Calculated properties

## reaction Hf(NH2)(Cp)* + H* → Hf(NH2)* + CpH* on Hf/N-terminated HfN(100)
rev-vdW-DF2 results
remark: this method missed its lab check; close to its periodic image, so may depend on the cell's size; a lower minimum lies just before the saddle; only an estimate, as no saddle converged
activation barrier from the separately adsorbed reactants: 2.18 eV

## amorphous In-Ga oxide (In:Ga = 1:5), O atom (neighbours Ga at 1.89 Å (which has 4 O), Ga at 1.95 Å (5 O), In at 2.31 Å (6 O), In at 2.57 Å (6 O)), defect-free, quenched sample 7, 1 eV broadening, energy scale calibrated to ZnO's measured peak
r²SCAN with a full core hole results
remark: not checked against measurements; a learned potential made the glass
peak cross-section of the O K-edge absorption (1st of 3 peaks): 1.39 Mb
peak cross-section of the O K-edge absorption (2nd of 3 peaks): 0.70 Mb
peak cross-section of the O K-edge absorption (3rd of 3 peaks): 0.40 Mb